* Sn2S3Te (space group R-3m), +2% axial strain in the [11-20] direction: PET-OMAD-S (machine-learned potential) energy relative to the unstrained cell 1.542 meV/atom, uniaxial stress, positive in tension 0.947 GPa